Calculated properties

compound; symmetry; system; functional; remark; mean density of states in a window of roughly ±0.2 eV centred on E_F [states/eV per atom]; strain energy [meV/atom]; average in-plane stress (tensile positive) [GPa]
RhAl2Cu2; P4/m, #83; (001) biaxial strain, ε = -1.5%; mBEEF; doubtful: it relaxed to a cell whose proportions differ from the given one's by over 8%; 0.345; 6.397; -2.374